r2SCAN+rVV10 predicts that ZnTcO3F3 [Pmn21] has an E_f of -1.95 eV atom⁻¹. r2SCAN+rVV10 gives the barium carbide BaC6 [#194] an E_f of -0.16 eV atom⁻¹. r²SCAN gives O11S4 [#4] an E_f of -1.10 eV atom⁻¹. r²SCAN predicts that the tin oxide Sn7O8 [#216] has an E_f of -1.39 eV atom⁻¹. r²SCAN predicts that the lead mercury aluminum telluride PbHg6Al8Te20 [#82] has an E_f of -0.41 eV atom⁻¹. r²SCAN predicts that intermetallic Sc2Ni2In [#141] has an E_f of -0.53 eV atom⁻¹. r²SCAN predicts that BaOs6Sb2Sc6SrTi2 [#129] has an E_f of -0.73 eV atom⁻¹. r²SCAN predicts that the scandium tantalum mercury carbide Sc2Ta3Hg2C4 [#166] has an E_f of -0.66 eV atom⁻¹. HSE gives the strontium aluminum tin nitride SrAlSnN3 [#26] an E_f of -0.69 eV atom⁻¹. r²SCAN predicts that intermetallic Ca2HgGa [#225] has an E_f of -0.54 eV atom⁻¹. r²SCAN gives the lanthanum cobalt silicide LaCo5Si3 [#63] an E_f of -0.46 eV atom⁻¹. r2SCAN+rVV10 gives WMo2Te6 [P21/m] an E_f of -0.23 eV atom⁻¹.